Compound & Space group & Case & Functional & Remark & Surface energy per unit area [J m⁻²] \\
\hline
AgCuZnSiTe4(001) & No. 82 & - & r2SCAN & may be polar & 0.82 \\
silver manganese indium telluride AgMnInTe3 & No. 122 & (001) slab & r2SCAN & - & 0.48 \\
zirconium thallium oxide Zr3TlO & No. 63 & (130) slab & r2SCAN & - & 1.35 \\
scandium hafnium germanide Sc5Hf5Ge6 & No. 38 & (101) slab & r2SCAN & - & 1.59 \\
intermetallic TiV3(001) & No. 129 & - & r2SCAN & - & 1.45 \\
NbBe2 & P63/mmc & (10-13) surface & r2SCAN+rVV10 & - & 2.88 \\
scandium iron boride Sc3Fe7B2 & No. 166 & (02-21) slab & r2SCAN & - & 2.34 \\
Tl2SiSe3 & P-1 & (01-1) surface & r2SCAN & - & 0.10 \\
titanium triselenide(100) & No. 11 & - & r2SCAN+rVV10 & - & 0.31 \\
ErFe4B & P6/mmm & (21-31) surface & r2SCAN & - & 2.42 \\
dysprosium aluminate perovskite(120) & - & - & r2SCAN+rVV10 & - & 2.14 \\
monoclinic Cu6Sn5(21-1) & - & - & r2SCAN & - & 0.89 \\
Ag2ZnGeTe4(103) & No. 82 & - & r2SCAN+rVV10 & - & 0.47 \\
CsSc(SO4)2(0001) & No. 164 & - & r2SCAN+rVV10 & may be polar & 1.07 \\
cesium manganese telluride Cs2MnTe2 & No. 72 & (010) slab & r2SCAN & - & 0.12 \\
Cu2B2Te3Se(101) & No. 5 & - & r2SCAN & - & 0.36 \\
BaY2Te4 & Pnma & (201) surface & r2SCAN & may be polar & 0.58 \\
NaBa2O & Cmme & (011) surface & r2SCAN & perhaps lowered by a distortion & 0.26 \\
intermetallic In6Sn(41-50) & No. 148 & - & r2SCAN & perhaps lowered by a distortion & 0.38 \\
intermetallic Y2Ni2In(201) & No. 127 & without spin polarization & r2SCAN & - & 1.19 \\
In2Se2S(211) & No. 109 & - & r2SCAN+rVV10 & - & 0.46 \\
actinium gallium nitride AcGaN & No. 166 & (01-12) slab & r2SCAN+rVV10 & - & 1.18 \\
TmRuPO(103) & No. 129 & - & r2SCAN & - & 1.46 \\
GaAlN2 & Pna21 & (110) surface & r2SCAN & - & 2.17 \\